DFT results

According to DFT (PBEsol), a lone Fe ad-atom on Cu(100) (remark: the same calculation in r2SCAN+rVV10 missed its lab check on metal adatoms) has an adatom binding energy relative to the free atom (negative = bound) of -3.566 eV.
According to PBE0-D3(BJ) on r2SCAN+rVV10 geometries, the reaction Si-Si + H2S → Si-SH + H-Si of one molecule with one Si-Si bond in non-crystalline SiC hydrogenated to 42 at.% H (cell formula Si<sub>40</sub>C<sub>44</sub>H<sub>60</sub>) (reaction at the bond whose TS lies lowest of those examined) (remark: barely checked against measurements; the glass is a bond-switching model; probably about 0.2 eV too low, to judge by coupled cluster on molecules) has an energy barrier relative to the most stable pre-reaction complex at the bond of 1.27 eV.
According to HSE06 on r2SCAN+rVV10 geometries, polar orthorhombic (Pca21) HfO2 with Ba on 6.25% of the cation sites and compensating vacancies on 3.12% of the O sites (clamped to the polar phase's (001) plane at 0% biaxial strain, in its own lowest orientation, one quasi-random Hf30Ba2O62 cell) (remark: not checked against measurements) has a calculated bandgap (counting any defect levels) of 5.44 eV.
According to HSE06 (partly with r2SCAN force constants) + T-matrix and Boltzmann transport, interstitial B in ZnInGaO4 in R3m (ordered model, charge +3, no free-carrier scattering, 1e20 defects/cm³) (remark: the same calculation in r2SCAN missed its lab check on dopants that give free carriers; the defect's scattering is probably a little low; the real, disordered material conducts heat much less well) has a lattice thermal conductivity perpendicular to the c axis at 300 K of 16.0 W m-1 K-1 and a κ<sub>ph</sub>(300 K) along c of 11.0 W m-1 K-1.
According to transition-state theory on r2SCAN+rVV10, a single Ta adatom at a close-packed step on vicinal Pt(100) (remark: this method missed its lab check on barriers; the adatom is metastable, as it's lower once it enters or rearranges the surface; the program warned about an electronic state) has a hop frequency per pathway on the terrace at 25 °C of 9.5e-25 s⁻¹, a hop frequency per pathway on the terrace at 100 °C of 2e-17 s⁻¹, a hop frequency per pathway on the terrace at 250 °C of 4.6e-09 s⁻¹ and a hop frequency per pathway on the terrace at 400 °C of 0.00019 s⁻¹.
At the r2SCAN-D4/SMD//B3LYP-D4 level, F⁻-induced Si–O bond scission of Si(OH)F<sub>2</sub>-OH in water (with 3 extra explicit water molecules and 1 M etchant, via an associative route other than the lowest route identified) (remark: this method missed its lab check) shows a maximum Gibbs energy rise from the reactants or any minimum to a later transition state at 25 °C of 69.1 kJ/mol.
According to r2SCAN on HSE06 geometries, a lanthanum–vacancy defect pair (La<sub>Hf</sub>–V<sub>O</sub>) in HZO (HfZrO<sub>4</sub>) in Pc (polar orthorhombic phase, Hf and Zr in alternate (001) planes, charge 0, spin 1/2, on the O site with 2 Hf and 1 Zr at a mean 2.11 Å, about C1 symmetry, nucleus: Hf with 6 O at 2.03 to 2.22 Å, 3.6 Å from the atom with the most spin) has a N↑ − N↓ in the atom's Voronoi cell of 0.143 electrons.
According to RPBE, Ru in Fm-3m (in tension along [110], other stresses relaxed) (remark: past the first instability in r2SCAN) has a true stress in tension at 17.5% strain of 33.7 GPa.
According to RPBE on r2SCAN geometries, nitrogen interstitial at the I<sub>2</sub> intrinsic stacking fault on the (0001) plane in rhenium (Re) in P6<sub>3</sub>/mmc (remark: not checked against measurements) has a defect–fault interaction energy at the energetically preferred fault site, negative if attractive of -0.130 eV.
According to PBE0-D3(BJ)//ωB97X-D3(BJ), the gas-phase ligand exchange NbH3Cp2 + Zn(C2H5)2 → NbH2(C2H5)Cp2 + ZnH(C2H5) (remark: not checked against measurements) has an activation enthalpy at 298 K relative to the separated reactants on the singlet surface of 126.9 kJ/mol.
At the rev-vdW-DF2//r2SCAN+rVV10 level, the etch step Br2(g) → Br (on 1 Hf and 1 O) + Br (on 1 Hf) (Br2 breaking its Br-Br bond) on bare a-HfO<sub>2</sub> (1.19 nm² supercell) (remark: not checked against measurements; a lower path may exist; one patch of a glass that a learned potential made) shows a forward activation energy, relative to the initial state (IS) of 0.25 eV, a transition state energy with respect to the separated reactants of -0.69 eV, an E<sub>a</sub>,rev of 0.14 eV and a maximum energy climb along the reaction path, from any state to a later one of 0.25 eV.
According to hybrid DFT (HSE06), S migration by the vacancy mechanism in anatase TiO2 in I41/amd (path: the lowest for long-range travel, on O's site, paired with a vacancy of O, charge +2) (remark: a rival form or path lies close; not checked against measurements) has a ΔP<sub>min</sub>, lowest principal value of the transition-state elastic dipole tensor less the orientational average of the ground-state one (P > 0 for expansion) of -3.3 eV, an intermediate principal value of the saddle-point elastic dipole tensor relative to the orientation-averaged ground state (positive = expansive) of 4.6 eV and a largest eigenvalue of ΔP<sub>ij</sub> = P<sub>ij</sub>(saddle) − ⟨P<sub>ij</sub>(ground state)⟩ averaged over orientations (positive for lattice expansion) of 7.6 eV.